| Compound | Case | Theory | Remark | Surface reaction barrier from the adsorbed reactant, E_act [eV] | TS energy vs. separated reactants [eV] |
|---|---|---|---|---|---|
| hydroxylated w-ZnO(10-10) (3.0 terminal OH, 3.0 bridging OH and 3.0 H2O per nm²) | reaction O-H* + SiH(NMe2)3 → O-SiH(NMe2)2* + HNMe2 (first ligand exchange), A = 1.34 nm² per surface cell | rev-vdW-DF2//r2SCAN+rVV10 | r2SCAN+rVV10 missed its lab check on barriers; a higher saddle may lie on the way; a lower path may exist | 0.61 | -0.07 |